DFT results

## Ti$_{3}$TaMn$_{2}$, (101) slab, around 11 Å in thickness, indices relative to the ordered structure's axes, outermost Mn exchanged for Re
HSE06 results
density of electronic states g(E) within roughly 0.2 eV on either side of the Fermi level: 0.559 states/eV per atom

## MnCo2Ga8 in Cmmm, (110) surface, 19.2 Å film
PBEsol results
density of electronic states g(E) within roughly 0.2 eV on either side of the Fermi level: 0.601 states/eV per atom
spin polarisation in the vicinity of the Fermi level: -24.22 %
highest spin magnetic moment among all atomic sites: 1.623 Bohr magnetons

## LaNi$_{2}$Si$_{2}$ in P4/nmm
HSE06 results
density of electronic states g(E) within roughly 0.2 eV on either side of the Fermi level: 0.485 states/eV per atom

## Y$_{3}$Pd$_{3}$Ag$_{2}$ in P6$_{3}$/mcm, (10$\bar{1}$1) slab, 4.4 Å slab
HSE06 results
density of electronic states g(E) within roughly 0.2 eV on either side of the Fermi level: 0.456 states/eV per atom

## Sc3Zn7Ga2 in C2/m, (100) surface, 4.2 Å film
PBEsol results
remark: doubtful
density of electronic states g(E) within roughly 0.2 eV on either side of the Fermi level: 0.729 states/eV per atom

## HfPtCuIn in F-43m
PBEsol results
density of electronic states g(E) within roughly 0.2 eV on either side of the Fermi level: 0.372 states/eV per atom
⟨v$_{F}$⟩: 4.676 10⁵ m/s
polycrystalline shear modulus in the Voigt-Reuss-Hill approximation: 39.54 GPa
Young's modulus E in the Hill approximation: 109.8 GPa
second-order elastic constant C$_{11}$: 181.8 GPa
second-order elastic constant C$_{12}$: 156.3 GPa

## Pd5Au2Te in I4/mmm, (100) surface, 4.1 Å film
HSE06 results
density of electronic states g(E) within roughly 0.2 eV on either side of the Fermi level: 0.393 states/eV per atom

## L21 ScCu$_{2}$Ga
r2SCAN+SOC results
density of electronic states g(E) within roughly 0.2 eV on either side of the Fermi level: 0.318 states/eV per atom
⟨v$_{F}$⟩: 6.446 10⁵ m/s

## ScRu4Sn6 in I-42m, (001) surface, 14.6 Å film
PBEsol results
density of electronic states g(E) within roughly 0.2 eV on either side of the Fermi level: 0.512 states/eV per atom

## Mg$_{2}$Ag$_{2}$In in P4/mbm, (100) slab, 3.8 Å slab
HISS results
remark: doubtful
density of electronic states g(E) within roughly 0.2 eV on either side of the Fermi level: 0.412 states/eV per atom

## V$_{5}$MoMn$_{4}$ in P4/mmm, (101) slab, 11.3 Å slab
PBEsol results
density of electronic states g(E) within roughly 0.2 eV on either side of the Fermi level: 0.822 states/eV per atom

## Ni6Zn2Ge in P-62m, (10-10) surface, 17.6 Å film
HSE06 results
density of electronic states g(E) within roughly 0.2 eV on either side of the Fermi level: 0.471 states/eV per atom

## Sc$_{2}$RuIr, (110) slab, approximately 9 Å thick, with Pt on the outermost Ir sites
LDA results
density of electronic states g(E) within roughly 0.2 eV on either side of the Fermi level: 0.681 states/eV per atom

## Hf2CN in P4/nmm, (110) surface, 4.6 Å film
HSE06 results
remark: doubtful
density of electronic states g(E) within roughly 0.2 eV on either side of the Fermi level: 0.282 states/eV per atom

## La$_{3}$P$_{2}$S in P$\bar{3}$m1, (11$\bar{2}$0) slab, 10.5 Å slab
HSE06 results
density of electronic states g(E) within roughly 0.2 eV on either side of the Fermi level: 0.189 states/eV per atom

## Sc$_{2}$Ru$_{3}$In in Cmmm
PBEsol results
density of electronic states g(E) within roughly 0.2 eV on either side of the Fermi level: 0.943 states/eV per atom
polycrystalline shear modulus in the Voigt-Reuss-Hill approximation: 68.97 GPa
Young's modulus E in the Hill approximation: 181.9 GPa
Poisson's ratio from the Hill-averaged bulk and shear moduli: 0.319
longitudinal sound velocity v$_{l}$ (polycrystalline): 5.424 km/s
v$_{t}$ (polycrystal): 2.798 km/s

## Y$_{2}$PTe in P6$_{3}$/mmc, (11$\bar{2}$0) slab, 10.1 Å slab
HSE06 results
density of electronic states g(E) within roughly 0.2 eV on either side of the Fermi level: 0.233 states/eV per atom

## Mg2Y3Ag in P4/mmm
BLYP results
density of electronic states g(E) within roughly 0.2 eV on either side of the Fermi level: 1.042 states/eV per atom

## PdAgZn$_{2}$ in P4/mmm, (110) slab, 4.0 Å slab
HSE06 results
remark: doubtful
density of electronic states g(E) within roughly 0.2 eV on either side of the Fermi level: 0.302 states/eV per atom

## InSnBi in I4mm, (100) surface, 3.6 Å film
HSEsol results
density of electronic states g(E) within roughly 0.2 eV on either side of the Fermi level: 0.471 states/eV per atom

## HfCrSi in Pnma, (001) slab, 11.7 Å slab
r2SCAN results
density of electronic states g(E) within roughly 0.2 eV on either side of the Fermi level: 0.679 states/eV per atom

## RuCoCu$_{2}$Al$_{6}$ in P3m1, (11$\bar{2}$0) slab, 4.1 Å slab
PBEsol results
density of electronic states g(E) within roughly 0.2 eV on either side of the Fermi level: 0.687 states/eV per atom

## Sc$_{5}$Sb$_{4}$S in I4/mmm
r2SCAN results
density of electronic states g(E) within roughly 0.2 eV on either side of the Fermi level: 0.263 states/eV per atom

## AuCu3-type UPb3 in Pm-3m
HISS results
remark: not the ground state
density of electronic states g(E) within roughly 0.2 eV on either side of the Fermi level: 0.463 states/eV per atom
spin polarisation in the vicinity of the Fermi level: 0.42 %
highest spin magnetic moment among all atomic sites: 2.787 Bohr magnetons
experiment: ordered moment = 1.7 μB (AuCu3 type, for U, neutron diffraction or Mössbauer)